Computed values

Within r2SCAN on HSE06 geometries, a complex of Cl replacing O and Mg replacing Al in α-Al2O3 (charge +1, spin 1/2, about C1 symmetry, nucleus: O with 4 Al at 1.89 to 2.08 Å, 2.37 Å from the atom with the most spin) (remark: this charge is never the stable one; in a test radical the isotropic part was over 25% off the all-electron value) is found to have an isotropic ¹⁷O hyperfine coupling a of -43.4 MHz and an axial ¹⁷O hyperfine coupling b (A∥ = a + 2b) of -43.1 MHz.